COH* → CO* + H* on Mo(321) by rev-vdW-DF2 (remark: this method missed its lab check) → activation energy (Ea) relative to the adsorbed reactant state 0.48 eV
COOH* → COH* + O* on Ru(0001) by r²SCAN+rVV10//rev-vdW-DF2 (remark: the same calculation in rev-vdW-DF2 missed its lab check) → activation energy (Ea) relative to the adsorbed reactant state 1.24 eV